| compound | case | theory | breaking Rh-Cl bond distance at the TS [Å] | TS imaginary mode frequency with a frozen slab (absolute value) [cm^-1] | Q_ads^TS (Bader, net) [e] | ZPE correction to E_a,fwd [eV] |
|---|---|---|---|---|---|---|
| splitting of surface-bound RhCl(CO)₂ into surface-bound Rh(CO)₂ and Cl on the Al/Rh-terminated (110) face of RhAl already carrying 3.0 CH₃CH(CH₂)CH₃ adsorbates per square nanometer | supercell area of 1.01 nm² | rev-vdW-DF2 | 2.99 | 33 | -1.49 | -0.03 |